Computed values

- ZrO2 (P42/nmc, no. 137), (100) face, slab thickness = 5.4 Å: GGA-PBE (remark: doubtful: it includes the strain energy of another functional's geometry) surface energy γ 1.5 J m-2 [measured: ZrO2 (tetragonal, P42/nmc): mean surface energy 0.9 J/m² (powder, nanostructure, surface enthalpy, nanocrystalline, area from XRD crystallite size, oxide melt solution calorimetry)]
- MoSiO4 (Cmmm, no. 65): GGA-PBEsol wavenumber of the lowest-lying optical phonon at the Brillouin zone centre (negative if imaginary) 133.7 cm-1